First-principles data

Calculations on monoclinic Cd6SSe2Te3 [No. 8] (-1.5% isotropic strain within the (001) plane) with PET-OMAD-S (machine-learned potential) yield an energy relative to the unstrained cell of 2.418 meV/atom and a mean in-plane stress, positive in tension of -0.856 GPa.